- Hf2ZrRu9C3 (P-3m1): MS1 (remark: doubtful: it includes the strain energy of another functional's geometry) mixing enthalpy with respect to Pm-3m HfRu3C and Pm-3m ZrRu3C 0.245 meV atom⁻¹